K2CdZnBi2 in P-6m2 by GGA-PBEsol -> unit-cell parameter a 4.807 angstrom, c-axis lattice parameter 10.42 angstrom, mass per unit volume 5.366 g cm⁻³, ⟨dNN⟩ 3.107 angstrom, shortest interatomic distance d_min 2.776 angstrom
orthorhombic InS in Pnnm, (010) surface, 10.7 Å film by GGA-PBEsol -> surface energy γ 0.78 J m⁻²